DFT results

Rb3CrO8 in I-42m was studied in r2SCAN+rVV10, where its largest spin moment on one atom equals 1.107 μB.
Within HISS, Ruddlesden–Popper Sr4Cr3O10 (remark: not the ground state) is found to have a largest spin moment on one atom of 1.775 μB.